GGA-PBE gives Ca2Hg3Ge in R-3m, no. 166 an average volume per atom of 25.3 Å^3/atom.
GGA-PBEsol gives ScNbGa2 in Pmm2, no. 25 an enthalpy of formation of -0.27 eV per atom.